Computed values

compound; symmetry; functional; result
Sc6P2N; P21/c; DFT-r2SCAN; "mean Bader charge (Sc) 1.11 e; mean Bader charge (P) -2.33 e; mean Bader charge (N) -2.02 e"
AuKPTe₃; C2/m, #12; r2SCAN+rVV10; "mean Bader charge (K) 0.83 e; mean Bader charge (Au) -0.28 e; mean Bader charge (P) -0.19 e; mean Bader charge (Te) -0.12 e"